{"formula": "RbPt4Si4", "sg": "I4/m", "xc": "r²SCAN", "formation energy from the elements [eV per atom]": -0.72}
{"formula": "YScPt2", "sg": "P4/mmm", "xc": "r²SCAN", "formation energy from the elements [eV per atom]": -1.28}
{"formula": "Li3Sc2As3", "sg": "R-3m", "xc": "r²SCAN", "formation energy from the elements [eV per atom]": -1.17}
{"formula": "Ba6Au2Pb", "sg": "Immm", "xc": "r²SCAN", "formation energy from the elements [eV per atom]": -0.58}